formula & case & method & remark & Q_Bader of B (ground state) [e] & Bader atomic charge q(B) in the core-hole final state, hole charge counted [e] & adsorbate Bader electron gain in the core-hole state (overstates charge transfer) \\
\hline
amorphous HfO2 with 6.7 OH per nm² & B atom (bonded to 3 H, and to O of the surface) of intact adsorbed BH3, coverage 0.84 per nm² & r²SCAN on r²SCAN+rVV10 geometries & one small patch, and a learned potential made the glass & 1.92 & 0.41 & 0.54 \\